According to optB86b-vdW, a stack of two identically oriented MgI2 monolayers arranged as AbC AbC (site letters run upward through the stack, cations lowercase and anions uppercase) (remark: not checked against measurements) has a rigid-layer shear mode frequency of 13.1 1/cm and an interlayer breathing frequency ω_LB in the rigid-layer model of 25.9 1/cm.